Simulation summary

1. Σ7 (111) twist grain boundary in fcc Cu: r²SCAN minimum Cu-Cu distance 2.35 Å